First-principles data

formula & space group & system & theory & remark & ΔEf [eV/atom] \\
\hline
hexagonal InGaSSe & No. 186 & two-dimensional crystal, 1 layer & MACE-MPA-0+D3(BJ) (machine-learned potential) & - & -0.5 \\
monoclinic ordered InP₀.₂₅As₀.₇₅ & No. 8 & - & DFT-r2SCAN & - & -0.4 \\
2H-VS₂ & - & - & PBE+D3(BJ) & - & -1.0 \\
Zn10S6Te3Se & P1 & - & PET-OMat-S+D3(BJ) (machine-learned potential) & - & -0.7 \\
monoclinic ZrMoSe₂Te₂ & No. 6 & two-dimensional crystal, 1 layer & DFT-r2SCAN & doubtful: it includes the strain energy of another functional's geometry & -0.7 \\
Hf4TlSn2 & Cmmm & - & SCAN & doubtful: it includes the strain energy of another functional's geometry & -0.1 \\
tetragonal RuNiSi₄ & No. 123 & - & DFT-PBEsol & - & -0.4 \\
ilmenite NaBiO₃ & No. 148 & - & AM05 & doubtful: it includes the strain energy of another functional's geometry & -1.1 \\